Simulation summary

## Pd3In (space group Pm-3m), zinc on the indium site (Zn_In), sublattice concentration 1/8
HSE06 results
N(E) within ~0.4 eV of E_F: 0.550 states/eV per atom

## rock-salt ZrC (space group Fm-3m), Ir substituting for Zr, 1 in 16
SG4 results
N(E) within ~0.4 eV of E_F: 0.282 states/eV per atom

## TaNbV2O6 (space group R3), zirconium on the tantalum site (Zr_Ta), sublattice concentration 1/4
PBEsol results
remark: doubtful: the cell isn't fully relaxed
N(E) within ~0.4 eV of E_F: 0.451 states/eV per atom
degree of spin polarisation around E_F: 13.90 %
total magnetic moment per cell: 12.94 Bohr magnetons
maximum spin magnetic moment on a single atom: 1.523 Bohr magnetons

## SnSi3O8 (space group P3)
PBEsol results
E_f: -2.39 eV/atom

## Sc2TeS (space group R3m), (11-20) surface, 3.8 Å film
r2SCAN results
surface formation energy: 0.79 J m-2

## PdHg (space group P213), (001) surface, 10.4 Å film
WC results
N(E) within ~0.2 eV of E_F: 0.318 states/eV per atom

## CuCd2InS4 (space group Fmm2)
SevenNet-l3i5 (machine-learned potential) results
mean atomic volume: 24.0 Å³/atom

## Zr4Se7S (space group R3m)
HSE06 results
mixing energy relative to ZrS2 and ZrSe2 in the Fd-3m structure: 0.643 meV atom⁻¹

## GaAl5N5P (space group R3), oxygen on the nitrogen site (O_N) (site 2 of 3), sublattice concentration 1/10
PBEsol results
total magnetic moment per cell: 0.997 Bohr magnetons
maximum spin magnetic moment on a single atom: 0.261 Bohr magnetons

## CaAu2Al (space group R-3m)
PBEsol results
E_f: -0.63 eV/atom

## Ta3Fe3Co5Sn (space group Cm)
PBEsol results
density: 12.40 g/cm3
mean NN distance: 2.467 Å
lattice constant a: 8.124 Å
lattice constant b: 4.789 Å
lattice parameter c: 8.237 Å
cell angle beta (conventional cell): 110.1 deg

## WMoSTe3 (space group P3m1), bromine on the sulfur site (Br_S) (next to 3 Mo), sublattice concentration 1/6
r2SCAN results
remark: doubtful: the moment doesn't fit the electron count, so bands are partly filled on this k-mesh
total magnetic moment per cell: 0.665 Bohr magnetons
maximum spin magnetic moment on a single atom: 0.169 Bohr magnetons